Simulation summary

Crystal; Space group; Method; Resistivity × MFP, worst axis [×10⁻¹⁶ Ω m²]
Ta3NbW2; P4/mmm; r2SCAN meta-GGA; 12.6